Simulation summary

When La2CuAlS5 in Cmc21 is calculated with r2SCAN, the na is 2.717, the refractive index for light polarized along the b axis is 2.680 and the n (E ∥ c) is 2.687.
When BaLaGaO4 in P212121 is calculated with r2SCAN, the na is 1.994, the refractive index for light polarized along the b axis is 2.022 and the n (E ∥ c) is 2.014.
When GaAlS3 in No. 9 is calculated with r2SCAN, the n for E ∥ (θ = 62° from z, φ = 0° from x) is 2.195, the refractive index for light polarized along the b axis is 2.221 and the n for E ∥ (θ = 28° from z, φ = 180° from x) is 2.256.
We ran r2SCAN and r2SCAN+rVV10 on Ag2CdI4 (silver tetraiodocadmate) in No. 121 and found that its no is 2.120 and its n (E ∥ c) is 2.126.
We ran r2SCAN on BaMgF4 (barium magnesium tetrafluoride) in No. 36 and found that its na is 1.504, its refractive index for light polarized along the b axis is 1.476 and its n (E ∥ c) is 1.497. Experimentally, it has a refractive index of 1.4674 (single crystal, greatest principal value) and a refractive index of 1.467 (at 532 nm, along c).
When Mg5Te4Se in No. 156 is calculated with r2SCAN and r2SCAN+rVV10, the no is 2.196 and the n (E ∥ c) is 2.220.
When BiO(NO3) (bismuthyl nitrate) in No. 39 is calculated with r2SCAN and r2SCAN+rVV10, the na is 1.943, the refractive index for light polarized along the b axis is 2.126 and the n (E ∥ c) is 1.963.
We ran r2SCAN on Ca5Ga6O14 in No. 36 and found that its na is 1.800, its refractive index for light polarized along the b axis is 1.795 and its n (E ∥ c) is 1.796.